| compound | space group | case | functional | total aluminum spin population [electrons] | total beryllium spin population [electrons] | total nitrogen spin population [electrons] | total zirconium spin population [electrons] |
|---|---|---|---|---|---|---|---|
| wurtzite AlN | P63mc | Be on Al's site next to Zr on Al's site, charge +1, spin 1/2, about C1 symmetry | PBEsol on HSE06 geometries | 0.02 | 0.01 | 0.97 | 0.00 |